Au3Ba4Ge20 (Pm-3n) by r²SCAN → atomization energy per atom 3.92 eV/atom
B6Ca10Ge16O51 (Pba2) by r²SCAN → atomization energy per atom 5.62 eV/atom
cesium silver antimony chloride double perovskite by r²SCAN → atomization energy per atom 2.96 eV/atom
CuAl2-type dimanganese boride by r²SCAN → atomization energy per atom 4.49 eV/atom
CrGe2LiO6 (P2_1/c) by r2SCAN+rVV10 → atomization energy per atom 5.16 eV/atom
CaB4O7 (P21/c) by r²SCAN → atomization energy per atom 6.70 eV/atom
Au2Ti (I4/mmm) by r²SCAN → atomization energy per atom 4.33 eV/atom
A15 niobium stannide, at the r2SCAN geometry by RPA → atomization energy per atom 6.31 eV/atom
fcc aluminum by r²SCAN → atomization energy per atom 3.59 eV/atom; vs expt.: cohesive energy 329.7 kJ/mol (A1 (fcc), enthalpy of atomisation)
defect pyrochlore silver antimonate by r²SCAN → atomization energy per atom 3.94 eV/atom
Eu3In2P4 (Pnnm) by r²SCAN → atomization energy per atom 3.84 eV/atom
H-phase CSTi2 by r²SCAN → atomization energy per atom 6.41 eV/atom
RhSn2 (I4/mcm) by r²SCAN → atomization energy per atom 4.34 eV/atom
MgCu2-type Ni2Sc by r²SCAN → atomization energy per atom 4.92 eV/atom
tetradymite-type Sb2SeTe2 by r2SCAN+rVV10 → atomization energy per atom 2.86 eV/atom
CrO2Pd delafossite by r2SCAN+rVV10 → atomization energy per atom 5.20 eV/atom
L12 YPt3 (Pm-3m), on the r2SCAN structure by RPA → atomization energy per atom 6.31 eV/atom
γ-tin(IV) nitride by r²SCAN → atomization energy per atom 4.05 eV/atom
LiO8W2Yb (P2/c) by r²SCAN → atomization energy per atom 6.17 eV/atom
alpha-chromic oxide, after r2SCAN+U structural relaxation by RPA → atomization energy per atom 5.22 eV/atom; vs expt.: cohesive energy 2680.4 kJ/mol (standard enthalpy of atomisation at 298 K)
Ag3VO4 (C2/c) by r²SCAN → atomization energy per atom 4.33 eV/atom
silicon pyrophosphate (Pa-3) by r2SCAN+rVV10 → atomization energy per atom 5.70 eV/atom
calcite calcium carbonate (R-3c) by r²SCAN → atomization energy per atom 6.06 eV/atom; vs expt.: cohesive energy 2849.3 kJ/mol (298 K, enthalpy of atomisation at 298.15 K)
cubic BaF2 (Fm-3m), on the r2SCAN structure by AFQMC → atomization energy per atom 5.36 eV/atom; vs expt.: cohesive energy 5.29 eV per atom (fluorite)